With PBE+rVV10L, we obtain for YFeNi4C8 (space group F-43m) a density of states within about 0.4 eV of the Fermi level of 0.442 states/eV per atom.

Calculations on NiCo2Se4 (space group Fd-3m) with PBE yield a density of states within about 0.4 eV of the Fermi level of 0.499 states/eV per atom.